Compound  Symmetry  Functional  Result
Sr2FeAs2O6  C2/m  r2SCAN+U  calculated minimum direct band gap 2.82 eV
V4SrK2O12  P4/nbm, #125  HSE06  calculated minimum direct band gap 4.60 eV; calculated SOC-corrected band gap 4.60 eV
WAcO4  C2/c, #15  r2SCAN+U  calculated minimum direct band gap 1.67 eV; calculated SOC-corrected band gap 1.48 eV
PaPb2K3O6  P-3m1, #164  HSE06  calculated minimum direct band gap 4.02 eV; calculated SOC-corrected band gap 3.66 eV; calculated min. direct gap (incl. SOC) 3.82 eV